DFT results

At the B2GP-PLYP-D3(BJ)//ωB97X-D3(BJ) level, gaseous RuCl4 (name: ruthenium tetrachloride) (remark: a ground state's spin is unsure) shows an E$_{elec}$(quintet) − E$_{elec}$(singlet) of 0.27 eV and an electronic energy of the triplet state with respect to the singlet state of 0.33 eV.

According to PBE0-D3(BJ)//ωB97X-D3(BJ), gaseous FeCl2(CO)4 (name: tetracarbonyldichloroiron) has an E$_{elec}$(quintet) − E$_{elec}$(singlet) of 0.71 eV.

At the r2SCAN-D4//ωB97X-D3(BJ) level, gaseous Mo(CO)(NO)⁻ (singlet, anion of: carbonyl(nitrosyl)molybdenum) shows an E$_{elec}$(quintet) − E$_{elec}$(singlet) of 0.20 eV.

At the r2SCAN-D4//ωB97X-D3(BJ) level, gaseous MnBr(CO)3 (name: bromotricarbonylmanganese) shows an E$_{elec}$(quintet) − E$_{elec}$(singlet) of 0.90 eV and an electronic energy of the triplet state with respect to the singlet state of 0.80 eV.

According to r2SCAN-D4//ωB97X-D3(BJ), gaseous MnCl(CO)3 (name: tricarbonylchloromanganese) has an E$_{elec}$(quintet) − E$_{elec}$(singlet) of 0.95 eV and an electronic energy of the triplet state with respect to the singlet state of 0.88 eV.

According to PBE0-D3(BJ)//ωB97X-D3(BJ), gaseous RuO(OH)⁻ (singlet, anion of: hydroxooxoruthenium) (remark: a ground state's spin is unsure) has an E$_{elec}$(quintet) − E$_{elec}$(singlet) of -0.03 eV and an electronic energy of the triplet state with respect to the singlet state of 0.04 eV.

According to B2GP-PLYP-D3(BJ)//ωB97X-D3(BJ), gaseous MnCp2⁻ (singlet, anion of: bis(cyclopentadienyl)manganese) has an E$_{elec}$(quintet) − E$_{elec}$(singlet) of 1.57 eV and an electronic energy of the septet relative to the singlet of 1.16 eV.